With r2SCAN+rVV10, we obtain for Na$_2$AgVSe$_4$ (space group No. 121) (no spin) a volume per atom of 23 Å³/atom. With r2SCAN+rVV10, we obtain for SrPb$_3$GeSe$_5$ (space group No. 160) a volume per atom of 28 Å³/atom.